## a-SiO₂ surface, F surface density 4.1 nm⁻², ligand transfer F* + HBr → Br* + HF, which hands Br to a top Si atom (originally bonded to 3 O and 1 F), cell area 1.45 nm²
r2SCAN+rVV10 results
remark: this method missed its lab check on barriers; one patch of a glass that a learned potential made; the surface is metastable, as it has a lower form
activation energy Ea, referenced to the adsorbed state: 1.90 eV
transition-state energy vs. reactants at infinite separation: 1.56 eV
reverse activation barrier relative to the adsorbed products: 1.12 eV
maximum energy climb along the path through desorption, from any state to a later one: 1.90 eV

## bare InAs(110), reaction H2S → SH* + H* (dissociative adsorption), 1.57 nm² cell
HSE06-D3(BJ)//r2SCAN+rVV10 results
remark: r2SCAN+rVV10 missed its lab check on barriers
Ea (relative to the adsorbed state): 0.99 eV
saddle-point energy relative to the separated reactants: 0.11 eV
reverse barrier from an intermediate: 0.23 eV

## clean Si(001)-2×1 at an in-plane strain of −3.0%, reaction In (adatom) + Si (top layer) → In (top layer) + Si (adatom) (an adatom's exchange into the top layer), surface supercell of 2.22 nm²
rev-vdW-DF2//r2SCAN+rVV10 results
remark: not checked against measurements
activation energy (largest minimum-to-saddle rise): 1.52 eV
E_rev‡, largest minimum-to-saddle rise: 0.45 eV

## Si₂N₂O (amorphous, surface groups per nm²: 1.7 NH₂, 3.4 OH, 3.4 NH), etch step (*NH)(*O)SiF2 + HF(g) + HF(g) → (*NH)SiF3 + *OH + HF(g) (HF breaking the Si-O back bond, with a second HF as the proton's relay; once the site has reacted with 1 HF), the Si whose 1.62 Å bond is severed, initially bonded to F (1.58, 1.60 Å), O (1.62 Å) and N (1.68 Å), simulation cell of 1.18 nm²
RPBE//r2SCAN+rVV10 results
remark: r2SCAN+rVV10 missed its lab check on barriers; a higher saddle may lie on the way; a proton is already shared or passed in the adsorbed state; its edge-sharing tetrahedra may be unusually reactive; one patch of a glass that a learned potential made; one site of one small amorphous model; the saddle covers only a later part of the step; the surface is metastable, as it has a lower form
forward barrier from the adsorbed state: 1.94 eV